Calculated properties

2H-MoS2 in P63/mmc, C on S's site next to Re on Mo's site, 2H polytype, at the measured lattice, charge -1, atom: Re with 1 C at 1.97 Å and 5 S at 2.40 to 2.41 Å, part of the defect
functional: r2SCAN ΔSCF
remark: such values missed their lab check, which had only other elements; the frozen core may make Re's shifts too large
Re 4f XPS chemical shift vs. Re on the Mo site (q = +1): -1.07 eV
initial-state component of the Re 4f XPS chemical shift, referenced to rhenium substituting for molybdenum in the +1 charge state: -1.12 eV
core-hole screening contribution to the Re 4f binding-energy shift with respect to substitutional Re_Mo with charge +1: 0.05 eV

Zn-substituted rocksalt CaO (2 Zn_Ca per 16-f.u. cell), one quasi-random cell, stress-free, space group Fmm2, pseudocubic axes a ≤ b ≤ c, single domain at 0 K and fixed strain
functional: r2SCAN+rVV10 with PBEsol's Born charges and ε∞
remark: this method missed its lab check; functionals disagree on whether it's polar
smallest principal value of the zero-frequency dielectric tensor: 24.0
intermediate principal static dielectric constant: 28.1
max. principal static k-value: 58.0

amorphous In-Zn oxide (In:Zn = 1:2), O atom (bonded to 1 In and 3 Zn; 2.59 Å from the defect) at an O vacancy with one H 4.2 Å away (charge -1; as H on metal; the missing O was bonded to 2 In and 2 Zn; the metals nearest to the vacant site are In at 1.6 Å, Zn at 2.0 Å, Zn at 2.5 Å, In at 3.1 Å and Zn at 3.3 Å)
functional: HSE06 on r2SCAN geometries
remark: such values missed their lab check; a learned potential made the glass; it may ionize in a larger cell; metals trap two of the electrons, and in HSE06 such forms are almost never as stable as charge +1; the sign means little, as η is near 1
NQCC C_Q for ¹⁷O: -2.60 MHz

clean monoclinic ZrO$_{2}$(-111), ordered monolayer of the thiol C11H24OS (R-SH → RS* + H*, R = 11-hydroxyundecyl, H* on a surface anion), 2.25 × 10¹⁴ molecules/cm², 1 per cell
functional: optB88-vdW on rev-vdW-DF2 geometries
remark: not checked against measurements
ΔE$_{rxn}$ per molecule (vs uncoated surface + gas, negative if favourable): -2.77 eV

gas-phase dissociation Ti(OtBu)4 → Ti(OtBu)3 + OtBu
functional: r2SCAN-D4//ωB97X-D3(BJ)
remark: not checked against measurements
BDE(0 K): 4.27 eV

non-crystalline As$_{2}$Se$_{3}$, one HF molecule, at the bottleneck of one simulation cell, centered 2.19 Å from the nearest atom of the unperturbed glass, shortest guest–host contact H···Se 2.60 Å
functional: r2SCAN+rVV10
remark: not checked against measurements; a learned potential made the glass; the gas only turns or shifts at the saddle; a lower path may be missing
E$_{a}$ for permeation (highest transition state on the easiest route through the glass vs. the free gas): 0.02 eV
activation energy for diffusion, from the most stable site to the top of the easiest path through the glass: 0.56 eV
ZPE-corrected minus uncorrected permeation barrier: 0.03 eV

w-AlN, C$_{N}$–H$_{i}$ center, charge +4, C1 symmetry, local vibrational mode: the 3rd highest of 4, a bend or wag of H across its bond to C
functional: HSE06 at r2SCAN's lattice
remark: the structure may be metastable in r2SCAN
harmonic vibrational frequency: 1167 cm-1

amorphous indium gallium zinc oxide with an atomic ratio of In:Ga:Zn = 3:2:1, O atom (bonded to 2 In, 1 Ga and 1 Zn at 1.89 to 2.19 Å), undefected host, quenched structure no. 3
functional: LAK on r2SCAN geometries
remark: such values missed their lab check; a learned potential made the glass
NQCC C_Q for ¹⁷O: 1.65 MHz

the gas-phase protolysis TiCl3F + HF → TiCl2F2 + HCl
functional: CCSD(T)//ωB97X-D3(BJ)
remark: the same calculation in ωB97M-V missed its lab check on transition metals' reaction enthalpies
enthalpy of reaction at 298 K: -18.2 kJ mol⁻¹

HfO$_{2}$ in Pca2$_{1}$, orthorhombic, Ta$_{Hf}$–Y$_{Hf}$ center, charge -1, spin 1/2, about C1 symmetry, nucleus: Hf with 7 O at 1.99 to 2.25 Å, 3.93 Å from the atom with the most spin
functional: r2SCAN on HSE06 geometries
remark: hardly checked against measurements for such a metal; the electron may be partly the host's own; the isotropic part lacks core polarization
A$_{iso}$(¹⁷⁷Hf): 7.89 MHz
axial part (A∥ − A$_{iso}$)/2 of the ¹⁷⁷Hf hyperfine tensor: 0.48 MHz

V_Si near the nitrided SiO$_{2}$/4H-SiC interface on the polar faces, 3.2 Å into the 4H-SiC from interface 1, the Si face, (0001), of 4H-SiC against nitrided SiO2, at a site bonded to 4 C
functional: hybrid DFT (HSE06)
remark: one site in one model; the defect moves or rebonds away from this site; a broken-symmetry spin state
net spin moment, q = 0: 0.00 Bohr magnetons
minimum C–C distance across the vacancy (q = 0): 1.56 Å
Hirshfeld spin moment of the C atom carrying the most spin, charge state 0: 0.48 Bohr magnetons

adsorbate-free Co(0001), surface Co atom (bonded to 9 Co, and to W of the adsorbate; 0.1 Å below the adsorbate-free surface's top heavy atom) beside reacted WOCl4 (split into Cl3OW (on Co) and Cl (on Co)), at a coverage of 1.19/nm²
functional: RPBE ΔSCF on r2SCAN+rVV10 geometries
remark: its lab check passed, but had no case like this; other products may be lower; about the mean of a spin-split line
XPS chemical shift of Co 2p3/2 from the substrate component: 0.18 eV

aqueous Si-O scission with HF$_{2}$⁻ as the etching species (Si(OH)$_{2}$F-OSi(OH)$_{3}$ cluster for SiO$_{2}$), no further explicit waters, etchant at 1 mol/L, associative path
functional: PBE0-D3(BJ)/SMD//B3LYP-D4
remark: this method missed its lab check; the change with temperature is unreliable; with so few waters the barrier may be far off
lg(k/s⁻¹) per bond from Eyring theory at 80 °C and c(etchant) = 1 mol/L: 6.5

theta-Al2O3 in C2/m, Hf on Al's site next to Mg on Al's site, charge -1, spin 1/2, on the Al site with 6 O at a mean 1.93 Å and the Al site with 6 O at a mean 1.93 Å, about C1 symmetry, nucleus: O with 3 Al at 1.78 to 1.83 Å, 3.18 Å from the atom with the most spin
functional: hybrid DFT (HSE06)
p contribution to the site's PAW-sphere spin magnetisation: 0.040 electrons

step MoO$_{2}$I$_{2}$* + H* → MoO$_{2}$I* + HI* on Mo(321) with a preadsorbed H coverage of 10.8 nm⁻², surface cell area 1.11 nm²
functional: optB88-vdW//rev-vdW-DF2
remark: the same calculation in rev-vdW-DF2 missed its lab check on clean surfaces' barriers; the layer rearranges into a higher form than its reference, and a lower one may exist; the path's real top is probably higher; only an estimate, as no saddle converged; the clean surface's value is doubtful
change in apparent activation energy relative to the clean surface, both measured from the gas phase: 2.41 eV

Si(001) 2x1 (rest of the surface covered with Cl), reaction I* + H* → HI(g) (recombinative desorption) at the two atoms of one dimer (Si-I and Si-H), 2.36 nm² supercell
functional: r2SCAN+rVV10
remark: its k-points omit Γ, so the gap may be too wide
slab HOMO energy vs. vacuum before reaction: -6.29 eV
pre-reaction slab LUMO (vs. vacuum): -4.44 eV
E$_{HOMO}$ − E$_{vac}$ of the slab after the reaction step with any gaseous product removed: -6.06 eV
lowest unoccupied energy level of the product slab with respect to vacuum, without any gaseous by-product: -4.90 eV